Mo((CH3)3CN)2(N(CH3)2)(NH) adsorbed on Mo/N-terminated β-Mo2N(001); optB88-vdW//rev-vdW-DF2 (remark: the same calculation in rev-vdW-DF2 missed its lab check; the program warned about an electronic state); formation energy (against Mo(s), CH4(g), NH3(g) and H2(g)) 2.78 eV